At the MS0 level, V6CoRh in Pm-3 shows a calculated band gap of 0.0 eV.
According to PET-OMat-S (machine-learned potential), IrCoPtAl in P4mm has an elastic modulus C44 of 107.9 GPa, a Hill-averaged Poisson ratio of 0.296, a polycrystalline longitudinal sound velocity of 4.762 km/s, a shear sound speed (polycrystalline) of 2.565 km/s and a Debye temperature from elastic constants of 356.0 K.
At the DFT (PBEsol) level, a V_Al^{0} center in Nb2RhAl3 in P63/mmc (36-atom cell, from the pure elements) shows an E_form of 3.0 eV.
According to N12, ordered Rb1.5Na0.5RuO4 in P-3m1 has a largest local magnetic moment (spin contribution) of 1.007 μB.